Calculated properties

compound  space group  method  remark  energy relative to the composition-weighted average of Ge2PtS6 and Ge2PtSe6 in their C2/m forms [meV atom⁻¹]
Ge2PtSSe5  Cm  DFT (LDA)  doubtful: it includes the strain energy of another functional's geometry  8.073
Ge2PtS3Se3  Cm  rSCAN  doubtful: it includes the strain energy of another functional's geometry  14.86